Computed values

DFT (PBEsol) run on Sc2TaNbN4 (P3m1), 3 + 3 superlattice finished: formation energy per atom = -1.7 eV per atom
RPA@r2SCAN run on As2Br2MoW (P3m1, no. 156) finished: formation energy per atom = -0.2 eV per atom
r2SCAN meta-GGA run on LaP4ScZr2 (P2_1/m, no. 11), m/n superlattice, m = 2, n = 2 finished: volumetric mass density = 4.919 g/cc, avg. NN distance rNN = 2.650 Å, length of lattice vector a = 7.829 Å, lattice parameter b = 3.853 Å, lattice constant c = 10.97 Å, lattice parameter β (conventional cell) = 90.92 deg
HISS run on MgZrCo2Ni2 (Imm2), 1 + 1 superlattice (remark: doubtful: the cells may be in different spin or electronic states, so their differences needn't come from the stated change) finished: net magnetic moment μ = 0.7 μB/atom
HSE06 hybrid DFT run on ScInTe2 (R3m) finished: D(E) averaged from about 0.4 eV below to about 0.4 eV above EF = 0.167 states/eV per atom
r2SCAN meta-GGA run on AsMgSbSn (Cc, no. 9) finished: conduction-band effective mass = 0.07 m_0
rVV10 run on NbSTa (P2_1/m, no. 11), m/n superlattice, m = 2, n = 2 finished: D(E) averaged from about 0.4 eV below to about 0.4 eV above EF = 0.600 states/eV per atom, G_VRH = 52.71 GPa, Young's modulus (Voigt–Reuss–Hill average) = 130.4 GPa, VRH Poisson's ratio = 0.237, vL (polycrystal) = 4.021 km s⁻¹, polycrystalline transverse sound velocity = 2.362 km s⁻¹
evGW0@r2SCAN run on Mg2SnGeO6 (Amm2), 2 + 2 superlattice (remark: doubtful: the result may have an error that comes from the set-up or the analysis) finished: strong optical absorption onset E_onset at 10 μm⁻¹ = 5.864 eV